* IrOs/ZrO2 gate stack: r2SCAN with HSE06 band edges (remark: a learned potential made the glass; doubtful) φBp 3.25 eV
* TiV on amorphous ZrO2: r2SCAN with HSE06 band edges (remark: a learned potential made the glass; doubtful) φBp 4.059 eV
* Sn3Tc/Al2O3 gate stack: r2SCAN with HSE06 band edges (remark: a learned potential made the glass; doubtful) φBp 4.188 eV
* amorphous Sr0.7Y0.3O1.15 on GaN: r2SCAN with hybrid band edges (remark: a learned potential made the glass) VBO (hole barrier) 0.405 eV
* largely disordered Ni3Hf on amorphous ZrO2 with 2 O/nm² between them: r2SCAN with HSE06 band edges (remark: a learned potential made the glass; doubtful) φBp 3.935 eV
* AuMo/Al2O3 gate stack: r2SCAN with HSE06 band edges (remark: a learned potential made the glass; doubtful) φBp 3.907 eV
* crystalline MoTaC2/ZrO2 gate stack, interfacial oxygen 7 nm⁻²: r2SCAN with HSE06 band edges (remark: a learned potential made the glass; doubtful) φBp 3.742 eV
* Y0.9Ge0.1O1.55/GaN heterojunction: r2SCAN with hybrid band edges (remark: a learned potential made the glass) VBO (hole barrier) 1.276 eV